First-principles data

tetragonal MoAl2 in I4/mmm, no. 139 was studied in vdW-DF-C09, where its DOS near EF (about ±0.2 eV) equals 0.939 states/eV per atom and its average vF equals 3.022 10⁵ m/s.
tetragonal GaAlP2 in P-4m2, no. 115 ((110) biaxial strain, ε = +1.2%) was studied in rSCAN, where its volume equals 20.8 Å³/atom.